* reaction Al(acac)Cl* → AlCl* + acac* on Al/Cu-terminated η2-CuAl(001) (axes b < c < a), acac: acetylacetonate: RPBE//rev-vdW-DF2 (remark: this method puts whole depositions too far uphill) energy of reaction with all species adsorbed separately 0.81 eV
* P63mc 4H-SiC with 1.56% substitution of C by Cd (7.6×10²⁰ cm⁻³), r2SCAN cell dimensions of the dopant-free crystal, periodic neutral dopants, h site 4-fold coordinated by Si, local point group 3m, spin-orbit effects excluded: DFT-r2SCAN (remark: not checked against measurements) dopant-induced shift ΔE of the lowest-lying sublevel of the majority-spin valence-band edge -0.109 eV, spectral weight w of the lowest-lying sublevel of the majority-spin valence-band edge 87 %, dopant-induced shift ΔE of the second-lowest sublevel of the majority-spin valence-band edge 1.769 eV, VBM spectral weight in the second lowest of its split levels (majority spin) 7 %
* Pt_Ru in a-Ru₇₀Ta₃₀, average over sites: PBEsol on r²SCAN geometries (remark: not checked against measurements; a learned potential made the glass; sites were chosen for an easy hop of the host's atom) solute–vacancy binding energy for an adjacent Ru vacancy (positive = attraction) 0.15 eV, Em into a neighbouring V_Ru 0.26 eV
* reaction Mo((CH3)3CN)2Cl2(g) + 3/2 CH3OH(g) → Mo(s) + 2 CH3C(CH3)NH(g) + 3/2 CO(g) + 2 CH4(g) + 2 HCl(g): ωB97M(2) with measured sublimation enthalpies (remark: the same calculation in ωB97M-V missed its lab check) reaction enthalpy at 298 K 1.90 eV
* amorphous In-Ga-Zn oxide (In:Ga:Zn = 10:1:1), O atom (bonded to 3 In and 1 Zn; 3.85 Å from the defect) at an O vacancy holding one H (charge +1; as H on metal; the missing O was bonded to 2 Ga and 1 Zn; nearest metals Ga at 1.8 Å, Zn at 1.9 Å, Ga at 2.8 Å, Ga at 3.2 Å and In at 3.5 Å): LAK on r²SCAN geometries (remark: such values missed their lab check; a learned potential made the glass) oxygen-17 quadrupolar coupling C_Q 2.60 MHz
* aqueous Ge(OH)-Ge at a corner of a ten-atom cage cut from germanium and capped with H, as on a (111) face, before the bond indicated by the dash is attacked: ωB97M-V/SMD//B3LYP-D4 Wiberg bond order between the central Ge and the leaving Ge 0.95, intrinsic atomic orbital partial charge on the central germanium atom 0.48 e, IAO atomic charge on the departing Ge atom 0.14 e, HOMO energy level (E_HOMO) -8.569 eV, LUMO energy (may be a diffuse state) 0.676 eV
* (110)-oriented silicon with hydrogen surface termination outside the reaction site, band of the bend of SiH bonded to three Si (8 modes per cell) beside the reacting site before the step GeCl4(g) → GeCl3* + Cl* (at two bonded surface atoms (bare Si and bare Si)), lateral cell size 1.3 nm²: rev-vdW-DF2 (remark: not checked against measurements) IR band intensity per simulation cell (electric field along the surface normal) 4.8 km/mol
* ZrSiO4 (space group I41/amd), P on Si's site next to a vacancy of Si, charge 0, spin 1/2, about Cs symmetry, nucleus: Zr with 8 O at 2.11 to 2.26 Å, 2.15 Å from the atom with the most spin: PBEsol on HSE06 geometries (remark: the isotropic part lacks core polarization) ⁹¹Zr anisotropic hyperfine coupling constant b (A∥ = a + 2b) -0.55 MHz
* AlN, Pd dopant on an Al site, charge 0, spin 3/2, about C3v symmetry, nucleus: Al with 4 N at 1.88 to 1.89 Å, 3.11 Å from the atom with the most spin, mean of 3 alike: DFT-HSE06 (remark: the isotropic part lacks core polarization) principal ²⁷Al hyperfine coupling of smallest magnitude -0.37 MHz, intermediate-magnitude principal component of A(²⁷Al) -1.43 MHz, largest-magnitude principal value of the ²⁷Al hyperfine tensor -2.05 MHz
* V_O–N complex near the Si(001)/Si₄O₅N₂ interface, 0.3 Å deep in a-Si₄O₅N₂, measured from interface 1: DFT-HSE06 (remark: one site in one model; not checked against measurements) dissociation energy for release of a free N atom, defect charge q = 0 in both initial and final states 4.85 eV, N detachment energy to a free atom (electron chemical potential at the Si valence band top, positive if bound) 4.86 eV, energy required to remove N as a free atom with EF at the center of the Si bandgap 5.25 eV, N detachment energy to a free atom (electron chemical potential at the Si conduction band bottom, positive if bound) 5.81 eV
* antiparallel bilayer of CdI2-type PbBr2 with its upper layer shifted 1/6 of the cell's long diagonal from AbC CbA stacking, sites lettered from the bottom, anions in capitals, AbC AcB is at 1/3: r²SCAN+rVV10 (remark: not checked against measurements) energy referenced to the AbC AcB stacking order 55.08 meV per unit cell, distance from the top atomic plane of the lower layer to the bottom atomic plane of the upper layer 3.538 Å, electrostatic potential difference (vacuum above minus vacuum below) -4.9 mV
* rutile GeO₂ (space group P4₂/mnm), Ga dopant on a Ge site, charge 0, spin 1/2, about Cs symmetry, nucleus: Ge with 6 O at 1.83 to 1.97 Å, 1.97 Å from the atom with the most spin: PBEsol on HSE06 geometries e²qQ/h of ⁷³Ge 17.1 MHz, spin-up minus spin-down electron count in the atom's Voronoi cell -0.005 electrons
* MgO, complex of a Na dopant on a Mg site and a Ti dopant on a Mg site, charge -1, spin 1, about C2v symmetry, nucleus: O with 4 Mg at 2.01 to 2.10 Å, 1 Ti at 2.13 Å and 1 Na at 2.23 Å, 2.13 Å from the atom with the most spin, mean of 2 alike: DD-PBE0 on HSE06 geometries a_iso(¹⁷O) 1.49 MHz, anisotropic ¹⁷O hyperfine coupling constant b (A∥ = a + 2b) -2.02 MHz, CQ(¹⁷O) 0.79 MHz, spin-up minus spin-down electron count in the atom's Voronoi cell 0.032 electrons
* amorphous oxide of Ga and Zn in the atomic ratio 1:1, Zn atom (bonded to 4 O; 2.65 Å from the defect) at interstitial H (charge -1; as a hydroxyl; nearest metals Ga at 2.4 Å, Ga at 2.6 Å, Zn at 2.7 Å, Ga at 2.8 Å and Ga at 2.8 Å): DFT-r2SCAN (remark: such values missed their lab check; a learned potential made the glass; metals trap two of the electrons; the sign means little, as η is near 1) nuclear quadrupole coupling constant C_Q of ⁶⁷Zn -24.8 MHz, EFG asymmetry parameter η 0.94
* CH₃N* → CH₃* + N* on the Mo/Si-terminated (110) surface of tetragonal MoSi₂: RPBE//rev-vdW-DF2 (remark: not checked against measurements) energy of reaction with all species adsorbed separately 0.12 eV
* cubic Y₂O₃, Cl dopant on an O site, charge 0, spin 1/2, about C1 symmetry, nucleus: Y with 6 O at 2.24 to 2.38 Å, 3.65 Å from the atom with the most spin: PBEsol on HSE06 geometries (remark: hardly checked against measurements for such a metal; the orbital term is left out, and may be large; the isotropic part lacks core polarization) ⁸⁹Y Fermi contact coupling a_iso -17.2 MHz, A_dip(⁸⁹Y) (A∥ = A_iso + 2A_dip) -2.31 MHz
* C vacancy near the 4H-SiC/nitrided SiO₂ interface, polar faces, 6.4 Å into the 4H-SiC from interface 1, the Si face, (0001), of 4H-SiC against nitrided SiO2, at a site bonded to 4 Si: DFT-HSE06 (remark: one site in one model; this method missed its lab check) vertical +1-to-0 level measured from the valence band maximum of 4H-SiC 2.19 eV, lattice relaxation energy following the vertical +1 → 0 transition 0.68 eV, vertical 0-to-+1 level measured from the valence band maximum of 4H-SiC 0.81 eV, lattice relaxation energy following the vertical 0 → +1 transition 0.70 eV, configuration coordinate displacement ΔQ for the +1/0 transition 2.1 amu^½ Å
* amorphous SiO₂ surface with OSiMe3 and OH coverages of 2.1 and 2.1 nm⁻², respectively, etch step (*O)3Si(OH) + HF(g) + H2O(g) → (*O)2SiF(OH) + *OH + H2O(g) (HF breaking the Si-O back bond, with H2O as the proton's relay), initial coordination shell of the reacting Si: 4 O at 1.60, 1.61, 1.62 and 1.65 Å, scissile bond 1.61 Å, supercell area 1.45 nm²: transition-state theory on r²SCAN+rVV10 (remark: this method missed its lab check on barriers; a higher saddle may lie on the way; a lower path may exist; one patch of a glass that a learned potential made; one site of one small amorphous model; the products lie above the transition state) log10 k (k in s⁻¹, reaction from the adsorbed state, 25 °C) -12.1, log10 k (k in s⁻¹, reaction from the adsorbed state, 250 °C) -1.2, log10 k (k in s⁻¹, reaction from the adsorbed state, 600 °C) 4.7
* a-InGaZnO₄ (low density, 5.24 g/cc), O atom (bonded to 2 In and 2 Ga; to 2 In and 1 Ga without the defect; 3.34 Å from the defect) at interstitial H (charge +1; as a hydroxyl; nearest metals Ga at 2.4 Å, Ga at 2.6 Å, In at 2.8 Å, In at 3.1 Å and Zn at 3.3 Å): HSE06 on r²SCAN geometries (remark: such values missed their lab check; a learned potential made the glass; includes a lasting rearrangement of the glass) oxygen-17 quadrupolar coupling C_Q 3.18 MHz
* a shorted capacitor of wurtzite Al0.67Sc0.33N (0001) between Au(001) electrodes, 8 cation planes thick, ordered alloy with zigzag chains of the rarer cation, fcc Au strained to fit the film, abrupt single-domain model, at the interface that the polarization points away from: r²SCAN+rVV10 (remark: not checked against measurements) density of atomic contacts across the interface between film-side N and electrode-side Au 10.9 per nm², d_min(N_film–Au_electrode) 2.13 Å, average N(film)–Au(electrode) contact distance 2.21 Å, density of atomic contacts across the interface between film-side Al and electrode-side Au 4.8 per nm², d_min(Al_film–Au_electrode) 2.91 Å, average Al(film)–Au(electrode) contact distance 2.92 Å
* the gas-phase insertion Ti(CH3)Cl3 + SiF2 → Ti(SiClF2)(CH3)Cl2: ωB97X-D3(BJ) reacting Ti-Cl bond length in reactant 1 2.17 Å, Ti–Cl Mayer bond order in the first reactant (reacting bond) 1.15, Hirshfeld partial charge on the Ti atom of the first reactant 0.45 e
* SiH₃Cl* scission to SiH₃* + Cl* on Si-terminated RhSi (011) (MnP structure type, axis convention b < a < c) precovered by 10.1 F nm⁻², simulation cell of 1.58 nm² in the surface plane: harmonic transition-state theory on r²SCAN+rVV10//rev-vdW-DF2 (remark: the same calculation in rev-vdW-DF2 missed its lab check on clean surfaces' barriers; the surface itself rearranges; the layer rearranges into a lower form than its reference; an adsorbed state may be short-lived; the layer has a lower arrangement that the search missed; the barrier may be too high, as the path starts above the reactants' lowest state; counts from the reactant's rearranged layer; the top may be too high, as its layer is in a higher form than the reactant's; may include a further rebuilding of the surface; a lower path, on which other bonds change too, may exist; DFT didn't follow the whole path) log10 of the forward rate coefficient in s⁻¹ at 200 °C -23.7, log10 of the forward rate coefficient in s⁻¹ at 300 °C -17.4, log10 of the forward rate coefficient in s⁻¹ at 400 °C -13.0
* gaseous Co(CO)2(NO)(thf), name: dicarbonyl(nitrosyl)(tetrahydrofuran)cobalt: binary-encounter-Bethe (BEB) theory on Hartree-Fock orbitals with an ωB97M-V threshold (remark: not checked against measurements; its ionization threshold is unsure; Hartree-Fock's electronic state differs from DFT's, so it's rougher; spin-contaminated) maximum total electron ionization cross section σ_max 21.0 Å², position of the maximum in the electron ionisation cross-section 95 eV
* amorphous oxide with a metal composition of In:Ga:Zn = 1:1:4, O atom (of a hydroxyl; neighbours Zn at 2.03 Å (which has 5 O), Zn at 2.06 Å (4 O), In at 2.33 Å (6 O); H at 0.997 Å; 1.0 Å from the defect) at interstitial H (charge +1; as a hydroxyl; nearest metals Zn at 2.4 Å, In at 2.5 Å, Zn at 2.5 Å, In at 2.6 Å and Zn at 2.7 Å): LAK with a full core hole on r²SCAN geometries (remark: such values missed their lab check; a learned potential made the glass; includes a lasting rearrangement of the glass) oxygen K-edge absorption threshold shift ΔE relative to the same atom in the absence of the defect 1.96 eV, change in oxygen K-edge X-ray absorption centroid energy from that of the same atom without the defect 0.77 eV
* bare Ta(110), etch step SF6(g) → F (on 2 Ta) + 4 F (each on 3 Ta) + SF (on 4 Ta) (SF6 breaking its S-F bond), 1.23 nm² cell: RPBE//r²SCAN+rVV10 (remark: not checked against measurements) E_ads before reaction (negative = bound) 0.11 eV, ΔE_rxn (separated reactants → product) -13.75 eV
* theta-Al₂O₃, complex of a Hf dopant on an Al site and an interstitial H atom, charge -2, Cs symmetry, local vibrational mode: the 3rd highest of 3: HSE06 at r²SCAN's lattice harmonic frequency calculated in the 100-atom host supercell with one k-point 1294 1/cm
* HfZrO4 (space group Pc), Ga on Hf's site next to Ti on Hf's site, polar orthorhombic phase, Hf and Zr in alternate (001) planes, charge 0, spin 1/2, about C1 symmetry, nucleus: Ti with 7 O at 1.85 to 2.38 Å, part of the defect, 1.85 Å from the atom with the most spin: r²SCAN on HSE06 geometries (remark: transition-metal guests' couplings missed their lab check; a lower, rearranged state exists; the orbital term is left out, and may be large; in a test radical the isotropic part was over 25% off the all-electron value) dipolar hyperfine constant T for ⁴⁷Ti (A∥ = a_iso + 2T) 0.18 MHz
* amorphous oxide of In and Zn in the atomic ratio 5:1, In atom (bonded to 5 O; 3.31 Å from the defect) at interstitial H (charge -1; as H on metal; nearest metals Zn at 1.7 Å, In at 2.0 Å, Zn at 2.5 Å, Zn at 3.2 Å and In at 3.3 Å): DFT-r2SCAN (remark: not checked against measurements; a learned potential made the glass; usually not the lowest form at this charge; without the cell's charged background, about 0.2 eV higher per unit of positive charge; with the core hole its sign may differ) initial-state In 1s core-level binding energy shift relative to the In average in the defect-free film -0.14 eV, In 1s binding energy shift without final-state effects, relative to the same atom in the absence of the defect -0.05 eV
* interstitial H near the interface of ZrO2/SiO2 on Si(001), 4.9 Å into the amorphous ZrO2 from interface 2, the first interface of SiO2 with ZrO2, bonded to 1 O at charge +1, bonded to 3 Zr at charge -1: DFT-HSE06 (remark: one site in one model) total spin magnetic moment (q = +1) 0.00 μ_B, minimum bond length at the H atom (H–O bond), charge state +1 0.979 Å, IAO charge on the hydrogen atom (q = +1) 0.38 e
* V₂N (space group P3̄1m), Au dopant on a N site, lowest-energy inequivalent site: DFT-r2SCAN net Bader charge of gold -1.64 e, atomic magnetic moment of gold 0 μ_B, defect relaxation volume 16.6 Å3, shortest gold-vanadium distance 2.29 Å
* Ga on As's site near the interface of Al2O3 on As-terminated GaAs(001), 3.4 Å into the GaAs from interface 2, the lower As-terminated (001) face of GaAs against Al2O3, at a site bonded to 4 Ga: DFT-r2SCAN (remark: one site in one model; not converged with the cell's size; the same calculation in HSE06 missed its lab check) (0/-1) charge transition level above the VBM of GaAs 0.25 eV
* hydroxylated monoclinic HfO₂(001) (7.6 bridging OH per nm²) with adsorbed SF₆, undissociated, 0.95 molecules/nm²: rev-vdW-DF2//r²SCAN+rVV10 (remark: not checked against measurements) adsorption energy (negative if bound) -0.23 eV